Computed values

gas-phase protonolysis TS for Ru(OH)2F3 + H2O → Ru(OH)3F2 + HF, S = 1/2 pathway by ωB97X-D3(BJ) → distance between the Ru and F atoms of the bond being broken 2.12 Å, Mayer bond order (MBO) of the Ru–F bond being broken 0.44, distance between the H and O atoms of the bond being broken 1.19 Å, Mayer bond order (MBO) of the H–O bond being broken 0.51, d(Ru–O) of the forming bond 2.00 Å, forming-bond Ru-O Mayer BO 0.70